Ag2Ga2TeS3 (C2) by DFT-r2SCAN => elastic stiffness C46 -3.8 GPa